First-principles data

According to r²SCAN+U, La₅O₁₂V₂ (C2) has a magnetization M of 0.05 μ_B/atom. According to r²SCAN + spin-orbit coupling, holes in NdCdGa (P-62m) (remark: The undoped crystal's own electrons and holes change the coefficient by 10 μV/K or more up to 10²⁰ per cm³ at 300 K, up to 10²¹ at 600 K and up to 10²¹ at 900 K, and the second set's often at heavier doping and lower temperature too. Those values, of which some even have their sign reversed, hang on the overlap, and on giving electrons and holes the same relaxation time. r2SCAN can close a real gap. In the DFT code and without spin-orbit coupling, HSE06 gives these bands no gap) has a S (600 K, doping 1e+18 cm⁻³) of -28 μV/K, a S (600 K, doping 1e+19 cm⁻³) of -28 μV/K, a S (600 K, doping 1e+20 cm⁻³) of -24 μV/K and a S (600 K, doping 1e+21 cm⁻³) of 45 μV/K.